First-principles data

Within r2SCAN, an O atom (bonded to 1 In and 2 Ga; 3.41 Å from the defect) at interstitial H (charge -1; as a hydroxyl; nearest metals Ga at 2.3 Å, Ga at 2.6 Å, In at 2.6 Å, Ga at 2.7 Å and In at 2.7 Å) in indium gallium oxide (amorphous, 1 In per 1 Ga) (remark: such values missed their lab check; a learned potential made the glass; metals trap two of the electrons, and in HSE06 such forms are almost never as stable as charge +1; includes a lasting rearrangement of the glass) is found to have a NQCC C_Q for ¹⁷O of 5.81 MHz and a quadrupolar asymmetry of 0.35.